- Mg2Zn2Se3Te (Cm), (010) surface, 8.3 Å film: MACE-MPA-0 (machine-learned potential) surface energy 0.32 J/m2
- Ti2Pd2GaSb (I-42d), (110) facet, 4.3 Å thick film: DFT (PBEsol) surface energy 1.65 J/m2
- Co4PtNi4 (I4/mmm), (110) facet, 15.9 Å thick film: PET-OMat-S (machine-learned potential) surface energy 2.67 J/m2
- Au3SnSb2 (I4/mmm), (100) facet, 8.0 Å thick film: r²SCAN+SOC (remark: doubtful: it includes the strain energy of another functional's geometry) surface energy 0.68 J/m2
- stishovite (silicon(IV) oxide) (P4_2/mnm), (100) facet, 8.4 Å thick film: BKS (force field) surface energy 3.04 J/m2 [observed: SiO2 (phase not stated): mean surface energy = 0.287 J/m²]
- Ti5In4Al (P4/mmm), (110) facet, 8.3 Å thick film: HSE12s (remark: doubtful: it includes the strain energy of another functional's geometry) surface energy 1.57 J/m2
- Ir3PtAl4 (P4/mmm), (110) surface, 6.2 Å film: PET-MAD-S 1.6 (machine-learned potential) surface energy 2.18 J/m2
- CdHg2S3 (Cc), (010) facet, 12.4 Å thick film: PET-MAD-S 1.6+D3(BJ) (machine-learned potential) surface energy 0.45 J/m2